DFT results

V2CrH6 (Immm) by r2SCAN meta-GGA => net magnetization 0.0 μ_B/atom
NaNi3O4 (No. 71) by r2SCAN+U => net magnetization 0.1 μ_B/atom